DFT results

- CH3C(O)2CHC(CH)O* + O* -> CH3C(O)2CC(CH)O* + OH* on Ru (10-15): rev-vdW-DF2 C–H distance in the transition state, breaking bond 1.59 angstrom, H-O bond length in the transition state (forming bond) 1.13 angstrom, TS imaginary mode frequency with a frozen slab (absolute value) 829 cm-1, net QTAIM charge on the adsorbate in the transition state -2.42 e, ZPVE correction to the forward barrier height -0.17 eV